DFT results

* molybdenum (Mo) (space group Im-3m, #229), ordered alloy with Hf substituting for 1 of 16 Mo atoms, charge-neutral Mo15Hf cell with Pm-3m symmetry, uniaxial tensile loading along [100], all other stress components relaxed to zero: r2SCAN meta-GGA true tensile stress at 13.4% strain 29.2 GPa, true tensile stress at 15% strain 29.0 GPa, true tensile stress at 17.5% strain 28.1 GPa
* hexagonal cobalt (Co) (space group P63/mmc, #194), under uniaxial strain perpendicular to (0001), in-plane lattice parameters fixed: r2SCAN meta-GGA true tensile stress at 1.2% strain 4.46 GPa, true tensile stress at 3% strain 10.6 GPa, true tensile stress at 6% strain 18.7 GPa, true tensile stress at 9% strain 24.6 GPa